Simulation summary

PBEsol predicts that Mg4HgSeTe4 [I-4] has a Debye temperature derived from elastic moduli of 174.4 K. PBEsol predicts that CaIn2Ir [Cmcm] has an E_f of -0.5 eV/atom. PBEsol predicts that the Rb4SeTe (11-20) surface [R-3m] (thickness t = 5.8 Å) has an electron affinity of 1.6 eV. PET-OMat-S (machine-learned potential) predicts that BaGaIrSr [Cm] has a bulk modulus B of 33 GPa.